First-principles data

Q: What does r2SCAN+rVV10 give for hexagonal Fe3InSn2 (#191)?
A: The density is 8.03 g/cm³, the energy above competing phases is 32 meV/atom, the cohesive energy is 4.03 eV/atom and the states at Fermi level is 0.39 per eV per atom.

Q: What does DFT (r2SCAN) give for cubic NbZn6 (#225)?
A: The density is 6.84 g/cm³, the cohesive energy is 2.17 eV/atom and the states at Fermi level is 0.327 per eV per atom.

Task: estimate the DFT (r2SCAN) result for orthorhombic CaPbTi2O6 (#31).
Answer: density 6.19 g/cm³, energy above competing phases 34 meV/atom and cohesive energy 6.09 eV/atom

Task: estimate the DFT (r2SCAN) result for monoclinic AgSbO3 (#12).
Answer: density 6.52 g/cm³ and cohesive energy 3.93 eV/atom

Task: estimate the DFT (r2SCAN) result for triclinic KZn2(HPO4)(PO4) (#2).
Answer: density 3.00 g/cm³, energy above competing phases -5 meV/atom and cohesive energy 4.69 eV/atom

Task: estimate the DFT (r2SCAN) result for orthorhombic TiO(SO4) (#62).
Answer: density 2.77 g/cm³, energy above competing phases 7 meV/atom and cohesive energy 5.31 eV/atom
In experiments on TiO(SO4) (orthorhombic, Pmn21), the density is 2.96 g/cm³.

Q: What does r2SCAN+U give for orthorhombic Bi2VO5 (#40)?
A: The density is 8.13 g/cm³ and the energy above competing phases is 112 meV/atom.

Task: estimate the DFT (r2SCAN) result for BaUSi2O8 (Cmcm).
Answer: density 5.19 g/cm³, energy above competing phases 6 meV/atom and cohesive energy 6.52 eV/atom

Task: estimate the r2SCAN+rVV10 result for orthorhombic InAsS (#62).
Answer: density 4.98 g/cm³, energy above competing phases 58 meV/atom and cohesive energy 3.38 eV/atom

Task: estimate the DFT (r2SCAN) result for cubic PdBe5 (#216).
Answer: density 4.72 g/cm³, energy above competing phases -54 meV/atom, cohesive energy 4.17 eV/atom and states at Fermi level 0.15 per eV per atom
Measurements on PdBe5 (phase not stated) find a density of 4.67 g/cm³ (X-ray density).

Task: estimate the DFT (r2SCAN) result for tetragonal YMnSi (#129).
Answer: density 4.92 g/cm³, energy above competing phases -16 meV/atom, cohesive energy 4.68 eV/atom and states at Fermi level 0.37 per eV per atom

Q: What does r2SCAN+U give for hexagonal Zn2V3O8 (#186)?
A: The density is 4.99 g/cm³ and the energy above competing phases is 35 meV/atom.

Task: estimate the DFT (r2SCAN) result for rhombohedral W7Mo (#166).
Answer: density 18.08 g/cm³, energy above competing phases -1 meV/atom, cohesive energy 7.68 eV/atom and states at Fermi level 0.37 per eV per atom

Task: estimate the DFT (r2SCAN) result for Cu2ZnSiSe2S2 (C2).
Answer: density 4.73 g/cm³, energy above competing phases 10 meV/atom and cohesive energy 3.69 eV/atom

Q: What does DFT (r2SCAN) give for PbCuF6 (P-1)?
A: The density is 5.79 g/cm³, the energy above competing phases is -4 meV/atom and the cohesive energy is 3.49 eV/atom.

Q: What does DFT (r2SCAN) give for monoclinic SrY2F8 (#12)?
A: The density is 4.78 g/cm³, the energy above competing phases is 22 meV/atom and the cohesive energy is 5.96 eV/atom.

Q: What does DFT (r2SCAN) give for BaMg2Sb2 (P-3m1)?
A: The density is 4.38 g/cm³, the energy above competing phases is -112 meV/atom and the cohesive energy is 3.08 eV/atom.
As measured, it has a density of 4.47 g/cm³ (Al2CaSi2 type, X-ray density).

Q: What does DFT (r2SCAN) give for trigonal Ru4Pt3 (#164) (non-spin-polarized)?
A: The density is 16.45 g/cm³, the cohesive energy is 6.02 eV/atom and the states at Fermi level is 1.106 per eV per atom.

Q: What does r2SCAN+U give for Ba3CrO5 (I4/mcm)?
A: The density is 5.81 g/cm³ and the energy above competing phases is -9 meV/atom.

Q: What does HSEsol give for Cu4MnSe4 (I-42m)?
A: The density is 6.03 g/cm³ and the energy above competing phases is 64 meV/atom.

Task: estimate the r2SCAN+rVV10 result for 1T-PtS2.
Answer: density 7.68 g/cm³, energy above competing phases -98 meV/atom and cohesive energy 4.54 eV/atom
In experiments on PtS2 (P-3m1), the density is 7.66 g/cm³ (hexagonal, powder) and the cohesive energy is 4.25 eV per atom (heats of formation).

Task: estimate the r2SCAN+rVV10 result for SiTe (R3m).
Answer: density 5.22 g/cm³, energy above competing phases 316 meV/atom and cohesive energy 3.43 eV/atom

Task: estimate the r2SCAN+rVV10 result for rhombohedral Fe3Se8 (#148).
Answer: density 6.69 g/cm³, energy above competing phases 49 meV/atom and cohesive energy 3.54 eV/atom

Task: estimate the DFT (r2SCAN) result for triclinic BaSiO3 (#2).
Answer: density 4.37 g/cm³, energy above competing phases 28 meV/atom and cohesive energy 6.26 eV/atom
When BaSiO3 (monoclinic) is measured, the density is 4.4 g/cm³.